Simulation summary

According to DFT (PBEsol), Pb4CdSTe4 (R-3m, No. 166) (-1.6% biaxial strain in the (0001) plane) has a volume of 30.0 Å³/atom.
At the HSEsol level, AgSn2 (Fm-3m, No. 225) (-1.6% biaxial strain in the (111) plane) shows a volume of 25.1 Å³/atom.
According to SevenNet-l3i5 (machine-learned potential), WTiSi3C5 (P3m1, No. 156) (-2.4% uniaxial strain along [11-20]) has a volume of 11.4 Å³/atom.
According to GFN1-xTB (tight binding), In3P2As (Cm, No. 8) has a volume of 27.0 Å³/atom.